Computed values

zinc-blende gallium arsenide, pair made of a gallium-site vacancy and an arsenic-on-gallium antisite defect, charge -2, spin 1/2, about Cs symmetry, nucleus: As with 3 Ga at 2.46 Å and 1 As at 2.58 Å, with the most spin by DD-PBE0 on HSE06 geometries (remark: the isotropic part lacks core polarization) → A_iso(⁷⁵As) 236 MHz, ⁷⁵As anisotropic hyperfine constant b (A∥ = a + 2b) 52.6 MHz